{"formula": "Cd(0001) on SrO(001) (rock salt structure)", "xc": "r²SCAN+rVV10", "separation between the metal and substrate slabs [Å]": 2.98}
{"formula": "Hf3Zr3IrBi2", "sg": "No. 189", "xc": "r2SCAN", "EFG tensor eigenvalue V_zz for Bi [×10²¹ V/m²]": -2.79, "magnitude of the Bi quadrupole coupling constant [MHz]": 28.5, "frequency of the uppermost Bi NQR line [MHz]": 4.74}